First-principles data

At the DLPNO-CCSD(T)/CBS//B3LYP-D4 plus ωB97M-V/SMD solvation level, Si–Ge scission in SiGe by F⁻(aq) with NH4⁺(aq) (cluster model: SiH3-GeH3) (1 M pre-complexed etchant, +3 explicit H2O, associative route) (remark: this method missed its lab check; ωB97M-V's barriers for Ge and SiGe are far above those from measured etch rates) shows an overall free-energy barrier ΔG‡ (25 °C, largest climb from the reactants or any earlier minimum) of 84.1 kJ mol⁻¹ and a base-10 logarithm of the per-bond Eyring rate in s⁻¹ at 25 °C and a pre-associated etchant concentration of 1 mol L⁻¹ of -1.9. According to LC-ωPBE-D3(BJ)/SMD//B3LYP-D4, the aqueous cleavage of the Si-Sb bond of Si(OH)3-SbH2 (a cluster model of antimony-doped silicon) by HF (3 further explicit waters, etchant at 1 mol/L, associative path) (remark: this method missed its lab check) has an overall free-energy barrier ΔG‡ (25 °C, largest climb from the reactants or any earlier minimum) of 59.0 kJ mol⁻¹ and a log10 of the pseudo-first-order Eyring rate constant per bond in s⁻¹ at 25 °C and 1 mol/L etchant of 2.5. According to ωB97M-V/SMD//B3LYP-D4, the reaction in water in which H2O2, acting with NH3, oxidizes the Si–Ge bond of SiH(OH)2-GeH3 (a molecular model of SiGe) (3 more explicit waters, c(etchant) = 1 mol/L, etchant preassembled, oxidation in multiple steps) (remark: this method missed its lab check; ωB97M-V's barriers for Ge and SiGe are far above those from measured etch rates) has an overall free-energy barrier ΔG‡ (25 °C, largest climb from the reactants or any earlier minimum) of 51.9 kJ mol⁻¹ and a base-10 logarithm of the per-bond Eyring rate in s⁻¹ at 25 °C and a pre-associated etchant concentration of 1 mol L⁻¹ of 3.7. At the LC-ωPBE-D3(BJ)/SMD//B3LYP-D4 level, the aqueous cleavage of the Si-H bond of Si-H at a corner of a ten-atom cage cut from silicon and capped with H, as on a (111) face (a cluster model of silicon) by water (helped by H3PO4) (3 further explicit waters, etchant at 1 mol/L, associative path) (remark: this method missed its lab check) shows an overall free-energy barrier ΔG‡ (25 °C, largest climb from the reactants or any earlier minimum) of 162.6 kJ mol⁻¹ and a log10 of the pseudo-first-order Eyring rate constant per bond in s⁻¹ at 25 °C and 1 mol/L etchant of -15.7. At the r2SCAN-D4/SMD//B3LYP-D4 level, the aqueous oxidation of the Si-Si bond of SiH3-SiH3 (a cluster model of silicon) by H2O2 (2 further explicit waters, etchant at 1 mol/L, multistep oxidation) (remark: this method missed its lab check) shows an overall free-energy barrier ΔG‡ (25 °C, largest climb from the reactants or any earlier minimum) of 115.3 kJ mol⁻¹ and a log10 of the pseudo-first-order Eyring rate constant per bond in s⁻¹ at 25 °C and 1 mol/L etchant of -7.4. According to ωB97M-V/SMD//B3LYP-D4, aq. HO2⁻ oxidation of Si(OH)3-SiH2SiH3 (Si-Si bond, Si cluster model) (reactants plus 3 explicit H2O, etchant conc. 1 M, multistep oxidative route) (remark: this method missed its lab check) has an overall free-energy barrier ΔG‡ (25 °C, largest climb from the reactants or any earlier minimum) of 39.2 kJ mol⁻¹, a log10 of the pseudo-first-order Eyring rate constant per bond in s⁻¹ at 25 °C and 1 mol/L etchant of 5.9 and an Eyring log(k_2/M⁻¹ s⁻¹) per bond at 25 °C and infinite dilution of 9.1. At the ωB97M-V/SMD//B3LYP-D4 level, the Si-O bond-breaking step in wet etching of Hf silicate by aqueous HF2⁻ (cluster model SiF3-OHf(OH)3) (with 3 extra explicit water molecules and 1 M etchant, via an associative route) (remark: this method missed its lab check; the metal has fewer neighbors than in many solids, so may react far more easily than its film; the metal may hold too few waters; forms with a further bridge, which can be much lower, were left out) shows an overall free-energy barrier ΔG‡ (25 °C, largest climb from the reactants or any earlier minimum) of 55.9 kJ mol⁻¹ and a log10 of the pseudo-first-order Eyring rate constant per bond in s⁻¹ at 25 °C and 1 mol/L etchant of 3.0. According to r2SCAN-D4/SMD//B3LYP-D4, NH3-assisted hydrolysis of the Ge–Si bond in the SiGe cluster model GeH(SiH3)2-SiH3 in aqueous solution (3 additional explicit water molecules, 1 M etchant, direct pathway without adduct formation) (remark: this method missed its lab check; ωB97M-V's barriers for Ge and SiGe are far above those from measured etch rates) has an overall free-energy barrier ΔG‡ (25 °C, largest climb from the reactants or any earlier minimum) of 165.2 kJ mol⁻¹ and a log10 of the pseudo-first-order Eyring rate constant per bond in s⁻¹ at 25 °C and 1 mol/L etchant of -16.2. According to ωB97M-V/SMD//B3LYP-D4, the aqueous cleavage of the Si-O bond of Si(OH)3-OSO2OH (a cluster model of SiO2 in sulfuric acid) by H3PO4 with H3O⁺ (microsolvated by 3 additional H2O, c(preassociated etchant) = 1 mol/L, competing associative path, not the lowest path found) (remark: this method missed its lab check) has an overall free-energy barrier ΔG‡ (25 °C, largest climb from the reactants or any earlier minimum) of 43.4 kJ mol⁻¹. At the DLPNO-CCSD(T)/CBS//B3LYP-D4 plus ωB97M-V/SMD solvation level, the aqueous cleavage of the Si-O bond of SiF3-OSiH3 (a cluster model of SiO2) by F⁻ (4 further explicit waters, etchant at 1 mol/L, an alternative to the lowest path found, associative path) (remark: this method missed its lab check; rough, as a constrained structure stands in for a saddle) shows an overall free-energy barrier ΔG‡ (25 °C, largest climb from the reactants or any earlier minimum) of 38.3 kJ mol⁻¹. According to ωB97M-V/C-PCM//B3LYP-D4, the water-phase oxidation of Si-H in the SiGe model cluster SiH2(GeH3)-H by H2O2 with HCl (3 additional explicit water molecules, 1 M preassociated etchant, single-step oxidation) (remark: this method missed its lab check; probably too high, as this functional overestimates saddles with a long O-O bond) has an overall free-energy barrier ΔG‡ (25 °C, largest climb from the reactants or any earlier minimum) of 144.1 kJ mol⁻¹ and a base-10 logarithm of the per-bond Eyring rate in s⁻¹ at 25 °C and a pre-associated etchant concentration of 1 mol L⁻¹ of -12.4. At the r2SCAN-D4/SMD//B3LYP-D4 level, the reaction of HCl with Ti(OH)F2–OTi(OH)3 (model compound for TiO2) that cleaves the Ti–O linkage in aqueous solution (via initial addition of the incoming ligand to the metal, 1 M etchant as a preformed complex, 3 added explicit waters) (remark: this method missed its lab check; the vibrations don't confirm a saddle; the metal has fewer neighbors than in many solids, so may react far more easily than its film; the metal may hold too few waters; ωB97M-V's barriers on metals are below measured ones; forms with a further bridge, which can be much lower, were left out) shows a ΔG‡(25 °C, largest rise from reactants or any earlier minimum, incl. off-path) of 52.6 kJ mol⁻¹ and a base-10 logarithm of the per-bond Eyring rate in s⁻¹ at 25 °C and a pre-associated etchant concentration of 1 mol L⁻¹ of 3.6. According to r2SCAN-D4/SMD//B3LYP-D4, the reaction of HF with Si(GeH3)(OH)2–GeH3 (model compound for SiGe) that cleaves the Si–Ge linkage in aqueous solution (no further explicit waters, etchant at 1 mol/L, an alternative to the lowest path found, dissociative path) (remark: this method missed its lab check; ωB97M-V's barriers for Ge and SiGe are far above those from measured etch rates) has an overall free-energy barrier ΔG‡ (25 °C, largest climb from the reactants or any earlier minimum) of 146.7 kJ mol⁻¹. At the r2SCAN-D4/SMD//B3LYP-D4 level, the breaking of the Si-N bond by F⁻(aq) in silicon nitride modeled as the cluster SiF3-NHSi(OH)3 (3 additional explicit H₂O, etchant at 1 mol L⁻¹, alternative pathway (associative) rather than the lowest found) (remark: this method missed its lab check; ωB97M-V's Si-N barriers are far below those from measured etch rates) shows an overall free-energy barrier ΔG‡ (25 °C, largest climb from the reactants or any earlier minimum) of 60.1 kJ mol⁻¹. According to ωB97M-V/SMD//B3LYP-D4, the breaking of the Si-N bond by F⁻(aq) in silicon nitride modeled as the cluster Si(NH2)2(OH)-NHSiH3 (2 additional explicit H₂O, etchant at 1 mol L⁻¹, alternative pathway (associative) rather than the lowest found) (remark: this method missed its lab check; ωB97M-V's Si-N barriers are far below those from measured etch rates) has an overall free-energy barrier ΔG‡ (25 °C, largest climb from the reactants or any earlier minimum) of 65.0 kJ mol⁻¹. At the LC-ωPBE-D3(BJ)/SMD//B3LYP-D4 level, the aqueous cleavage of the Sn-O bond of Sn(OH)F2-OSn(OH)3 (a cluster model of SnO2) by acid hydrolysis with H3O⁺ (3 further explicit waters, etchant at 1 mol/L, hydrolysis) (remark: this method missed its lab check; the metal has fewer neighbors than in many solids, so may react far more easily than its film; the metal may hold too few waters; ωB97M-V's barriers on metals are below measured ones; forms with a further bridge, which can be much lower, were left out) shows an overall free-energy barrier ΔG‡ (25 °C, largest climb from the reactants or any earlier minimum) of 62.2 kJ mol⁻¹ and a log10 of the pseudo-first-order Eyring rate constant per bond in s⁻¹ at 25 °C and 1 mol/L etchant of 1.9. At the LC-ωPBE-D3(BJ)/SMD//B3LYP-D4 level, the rupture of the Si–N linkage upon OH⁻ attack on Si(NH2)3–NH2 (a molecular model of silicon nitride) in aqueous media (with 4 extra explicit water molecules and 1 M etchant, via an associative route) (remark: this method missed its lab check; ωB97M-V's Si-N barriers are far below those from measured etch rates) shows an overall free-energy barrier ΔG‡ (25 °C, largest climb from the reactants or any earlier minimum) of 64.8 kJ mol⁻¹ and a log10 of the pseudo-first-order Eyring rate constant per bond in s⁻¹ at 25 °C and 1 mol/L etchant of 1.4. According to r2SCAN-D4/SMD//B3LYP-D4, HF-mediated Si–N bond cleavage in the SiF3-NHSiH3 cluster model of SiN_x in water (1 M etchant, no further explicit water, associative path) (remark: this method missed its lab check; ωB97M-V's Si-N barriers are far below those from measured etch rates) has an overall free-energy barrier ΔG‡ (25 °C, largest climb from the reactants or any earlier minimum) of 71.3 kJ mol⁻¹ and a log10 of the pseudo-first-order Eyring rate constant per bond in s⁻¹ at 25 °C and 1 mol/L etchant of 0.3. At the LC-ωPBE-D3(BJ)/SMD//B3LYP-D4 level, the aqueous cleavage of the Si-Si bond of SiH2-Si on an edge of a ten-atom silicon cage capped with H, as on a (100) face (a cluster model of silicon), by HF with H3O⁺ (microsolvated by 3 additional H2O, c(preassociated etchant) = 1 mol/L, competing associative path, not the lowest path found) (remark: this method missed its lab check) shows an overall free-energy barrier ΔG‡ (25 °C, largest climb from the reactants or any earlier minimum) of 151.9 kJ mol⁻¹. At the ωB97M-V/SMD//B3LYP-D4 level, the aqueous cleavage of the Si-N bond of Si(NH2)3-NH2 (a cluster model of silicon nitride) by H3PO4 (1 further explicit water, etchant at 1 mol/L, associative path) (remark: this method missed its lab check; ωB97M-V's Si-N barriers are far below those from measured etch rates) shows an overall free-energy barrier ΔG‡ (25 °C, largest climb from the reactants or any earlier minimum) of 37.6 kJ mol⁻¹ and a log10 of the pseudo-first-order Eyring rate constant per bond in s⁻¹ at 25 °C and 1 mol/L etchant of 6.2. At the LC-ωPBE-D3(BJ)/SMD//B3LYP-D4 level, the aqueous cleavage of the Si-N bond of Si(OH)-NH at a corner of the cage Si4(NH)6, whose other corners bear H (a cluster model of silicon nitride) by H3PO4 (3 further explicit waters, etchant at 1 mol/L, associative path) (remark: this method missed its lab check; ωB97M-V's Si-N barriers are far below those from measured etch rates) shows an overall free-energy barrier ΔG‡ (25 °C, largest climb from the reactants or any earlier minimum) of 15.1 kJ mol⁻¹ and a log10 of the pseudo-first-order Eyring rate constant per bond in s⁻¹ at 25 °C and 1 mol/L etchant of 10.1. At the r2SCAN-D4/SMD//B3LYP-D4 level, the aqueous cleavage of the Si-C bond of Si(OH)2-CH2 in the ring Si(OH)2CH2(SiH2CH2) (a cluster model of SiC or SiCO) by water (microsolvated by 3 additional waters, in pure water, associative channel, not the lowest located) (remark: this method missed its lab check) shows an overall free-energy barrier ΔG‡ (25 °C, largest climb from the reactants or any earlier minimum) of 114.7 kJ mol⁻¹. According to ωB97M-V/C-PCM//B3LYP-D4, H3PO4-mediated Si–O bond breaking with H3O⁺ participation in the oxidized-SiGe model compound Si(OH)3-OGe(OH)3 in water (microsolvated by 3 additional H2O, c(preassociated etchant) = 1 mol/L, competing associative path, not the lowest path found) (remark: this method missed its lab check) has an overall free-energy barrier ΔG‡ (25 °C, largest climb from the reactants or any earlier minimum) of 69.5 kJ mol⁻¹. At the ωB97M-V/C-PCM//B3LYP-D4 level, Si-O bond breaking by H3PO4(aq) plus H3O⁺(aq) in SiO2 modeled as a Si(OH)2F-OSi(OH)3 cluster (microsolvated by 3 additional H2O, c(preassociated etchant) = 1 mol/L, competing associative path, not the lowest path found) (remark: this method missed its lab check) shows an overall free-energy barrier ΔG‡ (25 °C, largest climb from the reactants or any earlier minimum) of 74.4 kJ mol⁻¹. At the ωB97M-V/SMD//B3LYP-D4 level, the splitting of the B–O bond of B(OH)2-OSi(OH)3 (a molecular model of borosilicate glass) on reaction with HF in water (2 additional explicit H₂O, etchant at 1 mol L⁻¹, alternative pathway (associative) rather than the lowest found) (remark: this method missed its lab check) shows an overall free-energy barrier ΔG‡ (25 °C, largest climb from the reactants or any earlier minimum) of 58.0 kJ mol⁻¹. According to PBE0-D3(BJ)/SMD//B3LYP-D4, the aqueous cleavage of the Si-N bond of SiF3-N(SiH3)2 (a cluster model of silicon nitride) by HF (6 further explicit waters, etchant at 1 mol/L, associative path) (remark: this method missed its lab check; ωB97M-V's Si-N barriers are far below those from measured etch rates) has an overall free-energy barrier ΔG‡ (25 °C, largest climb from the reactants or any earlier minimum) of 36.0 kJ mol⁻¹ and a log10 of the pseudo-first-order Eyring rate constant per bond in s⁻¹ at 25 °C and 1 mol/L etchant of 6.5. At the r2SCAN-D4/SMD//B3LYP-D4 level, the aqueous cleavage of the Mo-O bond of MoO2(OH)-OMoO2OH (a cluster model of MoO3) by H2PO4⁻ (3 further explicit waters, etchant at 1 mol/L, an alternative to the lowest path found, a path on which the metal first binds the new group) (remark: this method missed its lab check; the vibrations don't confirm a saddle; the metal has fewer neighbors than in many solids, so may react far more easily than its film; the metal may hold too few waters; ωB97M-V's barriers on metals are below measured ones; forms with a further bridge, which can be much lower, were left out) shows an overall free-energy barrier ΔG‡ (25 °C, largest climb from the reactants or any earlier minimum) of 29.0 kJ mol⁻¹. According to ωB97M-V/C-PCM//B3LYP-D4, the aqueous cleavage of the Si-N bond of SiCl(OH)2-NHSiH3 (a cluster model of nitride with leftover Cl) by HF with HCl (1 M pre-complexed etchant, +3 explicit H2O, associative route) (remark: this method missed its lab check; ωB97M-V's Si-N barriers are far below those from measured etch rates) has an overall free-energy barrier ΔG‡ (25 °C, largest climb from the reactants or any earlier minimum) of 39.7 kJ mol⁻¹ and a base-10 logarithm of the per-bond Eyring rate in s⁻¹ at 25 °C and a pre-associated etchant concentration of 1 mol L⁻¹ of 5.8. According to LC-ωPBE-D3(BJ)/SMD//B3LYP-D4, the aqueous cleavage of the Si-O bond of Si(OH)2F-OSiH3 (a cluster model of SiO2) by HF2⁻ (6 further explicit waters, etchant at 1 mol/L, associative path) (remark: this method missed its lab check) has an overall free-energy barrier ΔG‡ (25 °C, largest climb from the reactants or any earlier minimum) of 38.5 kJ mol⁻¹ and a log10 of the pseudo-first-order Eyring rate constant per bond in s⁻¹ at 25 °C and 1 mol/L etchant of 6.1. At the ωB97M-V/SMD//B3LYP-D4 level, the Si-O bond-breaking step in wet etching of Ga silicate by aqueous HF2⁻ (cluster model Si(OH)3-OGa(OH)2(H2O)) (second alternative to the lowest reaction path found, via an associative mechanism, 3 extra explicit waters, c(etchant) = 1 mol/L) (remark: this method missed its lab check; the metal has fewer neighbors than in many solids, so may react far more easily than its film; the metal may hold too few waters; forms with a further bridge, which can be much lower, were left out) shows an overall free-energy barrier ΔG‡ (25 °C, largest climb from the reactants or any earlier minimum) of 49.8 kJ mol⁻¹. According to ωB97M-V/C-PCM//B3LYP-D4, the aqueous cleavage of the Si-N bond of SiF3-N(SiH3)2 (a cluster model of silicon nitride) by acid hydrolysis with H3O⁺ (2 further explicit waters, etchant at 1 mol/L, associative path) (remark: this method missed its lab check; ωB97M-V's Si-N barriers are far below those from measured etch rates) has an overall free-energy barrier ΔG‡ (25 °C, largest climb from the reactants or any earlier minimum) of 82.4 kJ mol⁻¹ and a log10 of the pseudo-first-order Eyring rate constant per bond in s⁻¹ at 25 °C and 1 mol/L etchant of -1.6. At the ωB97M-V/C-PCM//B3LYP-D4 level, the reaction of H3PO4 with Si(OH)3–OSi(OH)3 (model compound for SiO2) that cleaves the Si–O linkage in aqueous solution (with 6 extra explicit water molecules and 1 M etchant, via an associative route) (remark: this method missed its lab check) shows an overall free-energy barrier ΔG‡ (25 °C, largest climb from the reactants or any earlier minimum) of 72.7 kJ mol⁻¹ and a log10 of the pseudo-first-order Eyring rate constant per bond in s⁻¹ at 25 °C and 1 mol/L etchant of 0.1.